AlNb3O6 (P6_322)
functional: DD-RSH-CAM with spin-orbit coupling
computed excess of the least direct gap over the band gap by DD-RSH-CAM: 0.25 eV